DFT results

Formula	Space group	Method	λ_dip (reflectance) [nm]	Reflectance at the dip minimum [%]
NiZr2Se6	C2/m, monoclinic	r2SCAN+rVV10	480	30
Ag2Au3	I4/mmm, tetragonal	r2SCAN	460	37